Calculated properties

We ran r²SCAN+rVV10//rev-vdW-DF2 on NH₂NH(ads) on Mo(110) precovered with cyclopentadienyl (Cp) groups at 2.3 per nm² (1.75 nm² cell) (remark: the same calculation in rev-vdW-DF2 missed its lab check on clean surfaces) and found that its formation energy relative to NH₃(g) and H₂(g) is -0.05 eV. When a Si atom (bonded to 1 H at 1.45 Å, 2 O at 1.64 to 1.65 Å and 1 Si at 2.30 Å; bonded to the added H; 0.5 Å into the amorphous SiO2 from the interface) at a regular Si-Si bond with added 2 H (charge 0; 0.6 Å into the Si from the interface) in a stack of SiO₂/Si(001) (model 3) is calculated with PBEsol ΔSCF on HSE06 geometries (remark: atoms' shifts narrowly missed their lab check; one small model of the interface; atoms move off their sites; a lower structure may be missing; the frozen core made Si's shifts 12% too large in test molecules), the Si 2p BE shift vs. the same atom without the defect is 0.28 eV, the Si 2p chemical shift due to initial-state effects, relative to the same atom in the defect-free system is -0.18 eV and the final-state component of the Si 2p CLS vs. the same atom in the defect-free cell is 0.46 eV. When Cu substituting for Co at the coincidence interface of Si-terminated CoSi2(111) with Ti(0001) (one solute atom per 0.86 nm², matched at 7:12 surface cells, rotated by 10.9°, Ti strained by -2.2% and -2.2%) is calculated with DFT (PBEsol) (remark: the same calculation in r2SCAN missed its lab check; an idealized interface, with no sites tried inside the Ti; the partner has distorted; the fracture surfaces are metastable; the interface was relaxed in a higher electronic state; the conductor would break within itself first), the solute-induced change in the work of separation per solute atom in the Rice-Wang model, solute on the CoSi₂ side after fracture (negative = embrittling) is -0.46 eV. We ran ωB97X-D3(BJ) on the gas-phase ligand-exchange TS for WF₆ + SiH(CH₃)₃ → WHF₅ + SiF(CH₃)₃ (singlet path) and found that its r(W–F) for the bond being broken is 2.05 Å, its Mayer bond order of the scissile tungsten–fluorine bond is 0.56, its r(Si–H) for the bond being broken is 1.72 Å, its Mayer bond order of the scissile silicon–hydrogen bond is 0.35, its bond-forming W···H distance is 1.77 Å and its Mayer bond index for the forming W-H bond is 0.57.